DFT results

At the DFT-r2SCAN level, SrIr₂P₂ (I4/mmm) (-3% uniaxial strain along [110]) shows a mean ε_trans of 0.809 %.
At the DFT-PBEsol level, Ti2Ir (Fd-3m) (on the lattice of Ti2Co) shows a density of states N(E) averaged over approximately E_F ± 0.4 eV of 1.148 states/eV per atom.
At the MACE-MPA-0 (machine-learned potential) level, μ-Ta₇Ni₆ shows a K_0 of 216 GPa.
At the DFT-r2SCAN level, FeNiTi2O6 (R3) shows a unit-cell parameter a of 5.071 Å, a unit-cell parameter c of 13.72 Å, a crystallographic density D_x of 4.994 g cm⁻³ and a mean nearest-neighbor separation of 1.921 Å.
According to TM, cubic barium metatitanate (Pm-3m) has a heat of formation of -3.28 eV per atom. Experimentally, BaTiO3 (P4mm) has a formation enthalpy of -1659.8 kJ/mol (298 K).
According to DFT-PBEsol, CuNb (Pm-3m) has a volume of 14.7 Å^3/atom.
At the DFT-PBEsol level, Mn₂Rh₅Cu (I4/mmm) (remark: not the ground state) shows a calculated E_gap of 0.00 eV.
At the DFT-r2SCAN level, Mg₃NbIr₄ (P4/mmm) shows a unit-cell parameter a of 4.399 Å, a unit-cell parameter c of 6.210 Å, a crystallographic density D_x of 12.91 g cm⁻³ and a mean nearest-neighbor separation of 2.687 Å.
According to DFT-HSE06, TaNi₆Sb (P4/mmm) has a calculated E_gap of 0.00 eV.
According to DFT-PBEsol, Fe₂Co₂Cu₅Au₃ (Cm) (-1.5% biaxial strain in the (001) plane) has a density of states N(E) averaged over approximately E_F ± 0.4 eV of 0.644 states/eV per atom, a degree of spin polarisation around E_F of -52.71 %, a largest atomic spin magnetic moment of 2.760 Bohr magnetons, an E_strain of 3.470 meV per atom and an average in-plane stress (tensile positive) of -3.103 GPa.
At the EAM (force field) level, MoNi₃ (R-3m) (on the lattice of MoPd3) shows a K_0 of 72 GPa.
According to DFT-PBEsol, MgZnIn4Se8 (R3m) has a heat of formation of -0.59 eV per atom.